First-principles data

Q: What does MACE-MPA-0 (machine-learned potential) give for Ag$_8$Ga$_3$ (C2/m)?
A: The B$_0$ is 71 GPa.